Crystal  Symmetry  Case  Functional  Remark  Result
hydroxyl-covered hexagonal La2O3(0001) bearing 10.0 OH groups per square nanometer  -  surface O atom (bonded to H and 2 La; accepting an H bond from O, donating an H bond to O; 0.4 Å below the adsorbate-free surface's top heavy atom) beside the adsorbed product of the step OH* + H2O2 → OOH* + H2O, coverage 0.83 per nm²  r2SCAN ΔSCF on r2SCAN+rVV10 geometries  its lab check passed, but had no case like this; one of several forms of this termination; the surface is metastable, as it has a lower form; the substrate's O line converged slowly; the product may have lower forms  initial-state contribution to the substrate-referenced oxygen 1s binding-energy shift 1.02 eV
amorphous form of Ga2O3  -  Ga atom (bonded to 5 O; 3.67 Å from the defect) at an O vacancy (charge 0; the missing O was bonded to 3 Ga; nearest metals Ga at 1.4 Å, Ga at 1.6 Å, Ga at 2.3 Å, Ga at 3.1 Å and Ga at 3.6 Å)  r²SCAN  such values missed their lab check; a learned potential made the glass  C_Q(⁷¹Ga) 9.1 MHz; η (EFG) 0.79
rutile cell of 8 TiO2 formula units with 1 Ti replaced with Al and 1 H inserted interstitially  -  lowest arrangement found, (101) film clamped to the lattice of IrO2, space group P1  LDA  not checked against measurements; for one orientation of the dopants; the film keeps a shear from its dopants' order  in-plane misfit strain from the basal lattice constant (tensile positive) -2.19 %; in-plane misfit strain from the c lattice constant (tensile positive) 7.76 %
splitting of the Ti–N bond of Ti(OH)3-NH2 (a molecular model of the oxidised surface of titanium nitride) on reaction with H3PO4 in water  -  3 further explicit waters, etchant at 1 mol/L, a path on which the metal first binds the new group  ωB97M-V/C-PCM//B3LYP-D4  this method missed its lab check; the metal has fewer neighbors than in many solids, so may react far more easily than its film; the metal may hold too few waters; ωB97M-V's barriers on metals are below measured ones  ΔG‡(25 °C, largest rise from reactants or any earlier minimum) 50.1 kJ/mol; log10 k (Eyring, per bond, k in s⁻¹, 25 °C, 1 M etchant) 4.0
Ga_As defect near the Al2O3/In0.5Ga0.5As(001) interface with cation termination  -  7.9 Å into the In0.5Ga0.5As from interface 2, the lower cation-terminated (001) face of In0.5Ga0.5As against Al2O3, at a site bonded to 2 Ga + 2 In  HSE06  one site in one model  total spin magnetisation in charge state +1 1 Bohr magnetons; shortest interatomic distance from the Ga atom to a bonded neighbor, Ga, charge state +1 2.429 Å; IAO partial charge on Ga (charge state +1) -0.07 e; peak single-atom spin from Hirshfeld population analysis, on Ga, in the +1 charge state 0.23 Bohr magnetons
hydroxylated m-HfO2(001) with 7.6 bridging OH/nm²  -  band of the Hf-Cl stretch of Cl bonded to Hf (the lower in wavenumber of 2 such; one mode per cell) at the reacting site before the step O-H* + O-HfCl3* → (O)2HfCl2* + HCl (earlier: HfCl4 binds at O-H and loses Cl as HCl; one surface proton had also moved), 1.1 nm² cell  r2SCAN+rVV10  -  avg. bond length (stretching bonds) 2.421 Å; Cartesian force constant of the bonded pair projected onto the bond axis 7.8 eV/Å²
wet-etch step in which H3PO4 in water breaks the Si-O bond of the SiO2 cluster model Si(OH)2F-OSiH3  -  6 further explicit waters, etchant at 1 mol/L, an alternative to the lowest path found, associative path  r2SCAN-D4/SMD//B3LYP-D4  this method missed its lab check  ΔG‡(25 °C, largest rise from reactants or any earlier minimum) 61.8 kJ/mol
amorphous gallium-zinc oxide (1:1 Ga:Zn)  -  17 O atoms (those within 4 Å of the defect) at an O vacancy holding two H (charge 0; as two H on metals; the missing O was bonded to 2 Ga and 1 Zn; nearest metals Ga at 1.8 Å, Ga at 1.9 Å, Zn at 2.4 Å, Zn at 2.6 Å and Ga at 3.4 Å)  r²SCAN  not checked against measurements; a learned potential made the glass; includes a lasting rearrangement of the glass  average initial-state O 1s core-level binding energy shift relative to the same atoms in the defect-free structure 0.02 eV
Al at the coincidence interface of Ir(111) with Ti(0001)  -  one solute atom per 1.02 nm², matched at 16:13 surface cells, rotated by 13.9°, Ti strained by 2.7% and 2.7%  r²SCAN  not checked against measurements; an idealized interface, with no sites tried inside the Ti; the interface's composition is only metastable; a lower structure may exist  solute segregation energy to the lowest-energy site from a substitutional site in bulk Ir (negative if bound) -0.03 eV
polar orthorhombic (Pca21) Hf0.75Zr0.25O2 with Si on 3.12% of the cation sites  -  stress-free, one quasi-random Hf23Zr8SiO64 cell, uniform polarization reversal with the polar and spacer layers swapping roles  PBEsol  the same calculation in r2SCAN+rVV10 missed its lab check; another path to the same state is lower; real films switch at far lower fields  intrinsic switching field from the maximum slope of the energy path, forward 13.2 MV/cm; backward intrinsic coercive field (maximum-slope estimate from the switching path) 13.1 MV/cm
bare (110) surface of NiAl  -  ordered monolayer of the phosphonic acid C18H39O3P (R-PO(OH)2 → RPO3* + H2, R = octadecyl), 3.46 molecules per nm², 2 per cell  optB88-vdW on rev-vdW-DF2 geometries  not checked against measurements; the molecules pull a cation off the surface, and may etch it  reaction energy per molecule relative to the uncoated surface and gas-phase molecules (negative = favorable) -5.14 eV
reaction Ta(NH2)(Cp)* → Ta(NH2)* + (Cp)* on N-terminated ε-TaN(10-11)  -  -  RPBE//rev-vdW-DF2  this method puts whole depositions too far uphill  energy of reaction with all species adsorbed separately 1.12 eV
a-InGaZnO4 with OH (reconstructed) + 0.9 HF nm⁻²  -  recoil ejection of GaF from the surface, kick along the outward normal to the group GaF as a whole, which has 4 Ga-O bonds to the surface and whose Ga lies 1.70 Å below the highest atom, 1.16 nm² cell at 0 K, one trajectory after a recoil of 13.96 eV  r2SCAN molecular dynamics  a learned potential made the glass  increase in potential energy at t = 95.8 fs 7.31 eV; increase in potential energy at t = 122.51 fs 8.30 eV; increase in potential energy at t = 148.01 fs 8.38 eV; increase in potential energy at t = 170.51 fs 8.59 eV; increase in potential energy at t = 196.01 fs 9.26 eV
gaseous P(NH2)(OtBu)2  -  name: aminobis(tert-butoxy)phosphine  PBE0-D3(BJ)//ωB97X-D3(BJ)  not checked against measurements  ionisation energy (vertical) 8.09 eV; adiabatic ionization energy (AIE) 7.10 eV
saddle point of the gas-phase VCl4 + (CH3)2NNH2 → V(CH3N(CH3)NH)Cl3 + HCl protolysis step  -  doublet path  ωB97X-D3(BJ)  -  r_V–Cl (breaking bond) 2.98 Å; order of the breaking vanadium-chlorine bond from Mayer analysis 0.27; r_H–N (breaking bond) 1.30 Å; order of the breaking hydrogen-nitrogen bond from Mayer analysis 0.35; V-N distance (forming bond) 1.96 Å; BO_Mayer(V–N) of the forming bond 1.25
aqueous-phase Si-N cleavage by HF + H3PO4 in Si(NH2)3-N(SiH3)2 (SiN cluster model)  -  3 further explicit waters, etchant at 1 mol/L, its parts already together, associative path  ωB97M-V/SMD//B3LYP-D4  this method missed its lab check  electronic energy of the tenth transition state relative to the separated reactants (Si-N breaks) -156.5 kJ/mol
amorphous gallium-zinc oxide (1:5 Ga:Zn)  -  O atom (bonded to 4 Zn; 2.94 Å from the defect) at interstitial H (charge -1; as H on metal; nearest metals Zn at 1.6 Å, Zn at 1.7 Å, Zn at 2.4 Å, Zn at 2.4 Å and Zn at 3.0 Å)  r²SCAN  such values missed their lab check; a learned potential made the glass; usually not the lowest form at this charge  ¹⁷O quadrupolar coupling constant C_Q -3.26 MHz; η (EFG) 0.81
H2 adsorbed on Si(110)-(1×1)-H with monolayer H termination of the top Si atoms  -  coverage 0.80 per nm², intact  r2SCAN+rVV10  -  energy cost of deforming the surface to its adsorbed geometry 0.00 eV; E(adsorbate in adsorbed geometry) − E(relaxed free adsorbate) 0.00 eV; E_int between the deformed adsorbate and surface -0.03 eV; non-local van der Waals contribution to the adsorption energy -0.02 eV; zero-point energy change upon adsorption (ΔZPE) 0.02 eV; largest harmonic wavenumber of the adsorbed species 4407 cm⁻¹
α-cristobalite SiO2(101) slab bearing 4.9 single silanols (≡Si-OH) per square nanometer of surface  -  band of the rock of CH3 bonded to C (mixed with the C-C stretch of CH3 bonded to C; the 4th highest in wavenumber of 5 such; 2 modes per cell) at the reacting site after the step O-HfCl3* + tBuOH → O-HfCl2(OtBu)* + HCl (earlier: HfCl4 binds at O-H and loses Cl as HCl), 1.6 nm² cell  r2SCAN+rVV10  such values missed their lab check in r2SCAN+rVV10; the product may have lower forms  harmonic band position averaged over modes with intensities as weights 919 cm⁻¹; harmonic vibrational frequency upon H-to-D isotopic substitution 740 cm⁻¹
hcp cobalt metal  P63/mmc  diffusion of Co-site In via Co vacancies, path: the lowest for long-range travel  RPBE  a rival form or path lies close; this method missed its lab check  lowest principal component of the activation elastic dipole tensor, transition state minus the orientation average of the ground state (positive if the crystal expands) -2.1 eV; middle eigenvalue of ΔP = P_saddle − ⟨P_ground state⟩, with ⟨ ⟩ the average over orientations (positive for lattice expansion) 3.5 eV; highest principal value of the activation elastic dipole tensor (saddle point minus orientation-averaged ground state, positive for expansion) 6.2 eV
4H-carborundum  -  B_Si–Cl_C pair, 4H polytype, charge -1, spin 1/2, on the hexagonal site of C and the quasi-cubic site of Si, about C1 symmetry, nucleus: Si with 4 C at 1.88 to 1.89 Å, 2.68 Å from the atom with the most spin  HSE06  rough, as it's sensitive to the k-mesh; the isotropic part lacks core polarization  ²⁹Si A-tensor principal component of least magnitude -31.0 MHz; intermediate-magnitude principal value of the ²⁹Si hyperfine tensor -31.0 MHz; ²⁹Si A-tensor eigenvalue of greatest magnitude -34.9 MHz
clean (10-10) surface of GaN  -  O atom (bonded to C and Al, and to Ga of the surface) of intact adsorbed AlMe2(OiPr), coverage 1.01 per nm²  r2SCAN+rVV10  at best metastable, as a reacted form is lower  r(O-C) 1.46 Å; r(O-Al) 1.86 Å; interatomic distance of the O-Ga bond (adsorbate to substrate) 1.93 Å; vertical distance above the highest heavy atom of the adsorbate-free surface 1.7 Å
clean amorphous Al2O3 surface  -  surface Al atom (bonded to 3 O, and to Cl of the adsorbate; 0.1 Å below the adsorbate-free surface's top heavy atom) beside reacted SiH2Cl2 (split into ClH2Si (on O) and Cl (on Al)), coverage 0.90 per nm²  r2SCAN on r2SCAN+rVV10 geometries  one small patch, and a learned potential made the glass; other products may be lower  atoms-in-molecules (AIM) charge on Al in the ground state 2.46 e; Bader charge on core-ionised Al, counting the hole's positive charge 2.87 e
2H-aluminium nitride  -  Ga_Al–V_Al pair, charge -3, atom: Ga with 4 N at 1.85 to 2.00 Å, part of the defect  HSE06 ΔSCF on r2SCAN geometries  such values missed their lab check, which had only other elements  Ga 2p core-level shift with respect to Ga_Al in the 0 charge state -1.69 eV